tetragonal Al1 Ru2 Ta1 [No. 123]
functional: r2SCAN
density of states within about 0.2 eV of the Fermi level: 0.194 states/eV per atom
mean Fermi velocity: 4.874 10⁵ m/s
shear modulus (Hill average): 133.9 GPa
Young's modulus (Hill average): 339.8 GPa
elastic constant C11: 433.9 GPa
elastic constant C12: 151.3 GPa

cubic Nb1 Ta1 [No. 221]
functional: r2SCAN
energy of formation: 0.0 eV per atom

w-BN, +1.5% shear deformation between [11-20] and [0001]
functional: SCAN
hole mass (harmonic mean over directions): 0.664 m_e
energy relative to the unstrained cell: 1.427 meV/atom
shear stress: 5.355 GPa

rhombohedral Ge1 Mg1 O3 [No. 167]
functional: PBE+D3(BJ)
mean electron mass: 0.32 electron masses